Computed values

Within HSE06 hybrid DFT, orthorhombic AuInTe2 [#49] is found to have a computed min. direct gap of 1.49 eV, a computed Eg (with SOC) of 0.82 eV and a computed direct band gap with SOC of 1.25 eV.
tetragonal LiCoPdF6 [#102] was studied in HSE06 hybrid DFT, where its computed min. direct gap equals 1.65 eV.
rhombohedral FeAl(BO3)2 [#148] was studied in GW (G₀W₀@r2SCAN), where its computed min. direct gap equals 4.07 eV, its computed Eg (with SOC) equals 4.06 eV, its spectral weight of the quasiparticle peak at the VBM equals 0.73 and its quasiparticle renormalization factor Z at the CBM equals 0.64.
Within HSE06 hybrid DFT, BaOsCl6 [R-3m] is found to have a computed min. direct gap of 1.70 eV.
Within r2SCAN+rVV10, orthorhombic RbIn2Sn2Cl7 [#44] is found to have a computed min. direct gap of 1.97 eV and a computed Eg (with SOC) of 1.83 eV.
Within HSE06 hybrid DFT, rhombohedral YUCl6 [#148] is found to have a computed min. direct gap of 3.00 eV.
Within HSE06 hybrid DFT, triclinic PtH14C10O4 [#2] is found to have a computed min. direct gap of 3.62 eV, a computed Eg (with SOC) of 3.42 eV and a computed direct band gap with SOC of 3.52 eV.
monoclinic K2CrPu3O12 [#12] was studied in HSE06 hybrid DFT, where its computed min. direct gap equals 1.95 eV.
CdSO3 [P21/c] was studied in HSE06 hybrid DFT, where its computed min. direct gap equals 5.23 eV and its computed Eg (with SOC) equals 4.93 eV.
C8H12Ag2FeN4O2S2 [P21/c] was studied in r2SCAN+rVV10, where its computed min. direct gap equals 1.82 eV.
Within HSE06 hybrid DFT, monoclinic C22H10F6 [#14] is found to have a computed min. direct gap of 3.11 eV and a computed Eg (with SOC) of 3.11 eV.
Within HSE06 hybrid DFT, monoclinic Tl2Cu2NiF6 [#12] is found to have a computed min. direct gap of 3.15 eV and a computed Eg (with SOC) of 2.94 eV.